The (1 0 1) surface of Ba2Cu2CoO2S2 (I4/mmm, #139) (outermost layer half a plane of O, subsurface Ba) was studied in DFT (r2SCAN), where its occupied surface-state level above the bulk VBM equals 0.12 eV and its isotropic surface stress f (tensile positive) equals -0.5 N/m. Within r2SCAN with HSE06 band edges, the C_O defect in 3R-CuAlO2 (in the growth that favours it most) is found to have a formation energy at the VBM for charge state +1 of 7.26 eV, a formation energy at the VBM for charge state 0 of 7.13 eV, a formation energy at the VBM for charge state -1 of 8.97 eV and a formation energy at the VBM for charge state -2 of 11.61 eV. The O_i defect in K2NiF4-type Ca2SiO4 was studied in r2SCAN with HSE06 band edges, where its number of unpaired electrons per defect of charge +1 equals 1, its number of unpaired electrons per defect of charge 0 equals 0.00, its number of unpaired electrons per defect of charge -1 equals 1 and its number of unpaired electrons per defect of charge -2 equals 0.00. Within hybrid DFT (HSE06), the (W_In–Zr_In) defect complex in c-In2O3 is found to have a net magnetic moment of the defect with charge +4 of 0 Bohr magnetons and a net magnetic moment of the defect with charge +3 of 1 Bohr magnetons.